Calculated properties

DFT (r2SCAN) predicts that hexagonal Ni3Ge2 (P63/mcm, hexagonal) has a volume of 12.6 Å³ per atom.